Computed values

crystal & space group & method & result \\
\hline
Na2Se·5H2O & Cmcm & r2SCAN+rVV10 shifted to the HSE06 gap & refractive index at 589 nm (along a) 1.71; refractive index at 589 nm (along b) 1.65; refractive index at 589 nm (along c) 1.72 \\
BaLa$_{5}$P$_{6}$ & C2/m, monoclinic & r2SCAN+rVV10 & states at the Fermi level per eV per atom of its element (Ba 5d) 0.23; states at the Fermi level per eV per atom of its element (La 5d) 0.16; states at the Fermi level per eV per atom of its element (La 4f) 0.13; states at the Fermi level per eV per atom of its element (P 3p) 0.96 \\